DFT results

Calculations on the ligand transfer F* + AlCl2(CH3) → Cl* + AlFCl(CH3), which hands Cl to a top Hf atom (originally bonded to 5 F and 3 O) on fluorine-terminated m-HfO$_{2}$($\bar{1}$11) with a F surface density of 18.3 nm⁻² (in-plane supercell area: 1.31 nm2) with ωB97M-V//r2SCAN+rVV10 (remark: not checked against measurements; the starting site has a lower form; the surface is metastable, as it has a lower form) yield an adsorption energy of the unreacted molecule (negative = exothermic) of -1.44 eV and a net reaction energy including product desorption, relative to the separated reactants, for the lowest-energy surface form found of 0.14 eV. Calculations on the etch step (*Si)(*SiH)2SiI + I2(g) → (*Si)(*SiH)SiI2 + *SiHI (I2 breaking the Si-Si chain bond) on Si(110) surface with each topmost Si atom bonded to one H atom (lateral cell size: 1.25 nm²) with HSE06-D3(BJ)//r2SCAN+rVV10 with a ωB97M-V cluster correction (remark: not checked against measurements) yield an adsorption energy of the pre-reaction complex (negative if exothermic) of -0.41 eV and a reaction energy from separated reactants to product of 1.13 eV. With rev-vdW-DF2//r2SCAN+rVV10, we obtain for the reaction SiF4(g) → SiF3* + F* (dissociative adsorption) at two neighbouring top atoms (bare C and bare C) on otherwise H-covered 4H-SiC(000$\bar{1}$) (0.98 nm² simulation cell) (remark: not checked against measurements) a precursor-state adsorption energy before reaction (negative = bound) of -0.27 eV and a reaction energy relative to the separated reactants of -2.03 eV. Calculations on the reaction O-H* + Si2Cl6 → O-Si(SiCl3)Cl2* + HCl (first ligand exchange; SiCl3 = trichlorosilyl) on chlorinated α-Al$_{2}$O$_{3}$ (0001) surface with 5.1 terminal Cl and 5.1 bridging OH per nm² (computational cell spanning 1.37 nm^2) with rev-vdW-DF2//r2SCAN+rVV10 (remark: not checked against measurements) yield an energy of adsorption of the unreacted species (exothermic taken as negative) of -0.28 eV, a reaction energy with reactants and products at infinite separation of 1.80 eV, a relative energy of the adsorbed product state before desorption (separated reactants = 0) of 1.83 eV and a ΔE for desorption of the volatile product of -0.03 eV.